DFT results

At the DFT-PBEsol level, the (001) surface of rock-salt MgS in Fm-3m (5.2 Å film) shows a mean distance to the nearest neighbour of 2.516 Å, a distance between the film's outermost nuclei of 2.822 Å and a shortest distance between two atoms of 2.516 Å.